First-principles data

Formula & Case & Method & Remark & Result \\
\hline
Rh(SiH$_3$)(CO)$_3$ → Rh(CO)$_3$ + SiH$_3$ (gas phase) & - & PBE0-D3(BJ)//ωB97X-D3(BJ) & not checked against measurements & BDE(0 K) 2.78 eV \\
the gas-phase dissociative electron attachment e⁻ + RuF5 → RuF4 + F⁻ & - & B2GP-PLYP-D3(BJ)//ωB97X-D3(BJ) & not checked against measurements & thermochemical threshold at 0 K -0.76 eV \\
Ru adatom on free-standing O-doped 1H-WS$_2$ monolayer (one upper-face S replaced by O) & where it lands from above, in a periodic sheet of 81 atoms & r2SCAN+rVV10 & - & HOMO level, with the atom-side vacuum level as zero -4.95 eV; absolute LUMO level on the vacuum scale, atom side -4.09 eV \\
NH$_2$ on Co/Si-terminated CoSi$_2$(110) & - & r2SCAN+rVV10//rev-vdW-DF2 & the same calculation in rev-vdW-DF2 missed its lab check & ΔE$_{form}$ (ref. NH$_3$(g) and H$_2$(g)) -1.17 eV \\